DFT results

[rev-vdW-DF2] Janus SnSSe [P3m1], sheet, 1 layer: ΔH_f = -0.34 eV atom⁻¹
[LDA] MgCdZn8Se10 [Pm] (remark: doubtful: it includes the strain energy of another functional's geometry): ΔH_f = -0.69 eV atom⁻¹